First-principles data

Q: What does HSE06 give for ZnAg$_2$Ni$_2$ (No. 139)?
A: The enthalpy of formation is 0.0 eV per atom.

Task: estimate the PET-OMAD-S (machine-learned potential) result for HgAgSr$_2$ (No. 38).
Answer: enthalpy of formation -0.4 eV per atom

Q: What does PBEsol give for Cu$_3$PdLa$_2$ (No. 25)?
A: The enthalpy of formation is -0.3 eV per atom.

Q: What does r2SCAN give for ordered Zn$_{0.5}$Cd$_{0.5}$AlAsO (No. 4)?
A: The enthalpy of formation is -1.1 eV per atom.

Q: What does mBEEF give for InLaSe$_3$ (No. 62)?
A: The enthalpy of formation is -1.3 eV per atom.

Task: estimate the r2SCAN result for ZnTa2N4 (Fd-3m).
Answer: enthalpy of formation -1.0 eV per atom

Task: estimate the MACE-MPA-0 (machine-learned potential) result for LaCoAl (C2/m).
Answer: enthalpy of formation -0.4 eV per atom

Q: What does r2SCAN give for NbMo4Pt2Ru (P-4m2)?
A: The enthalpy of formation is -0.2 eV per atom.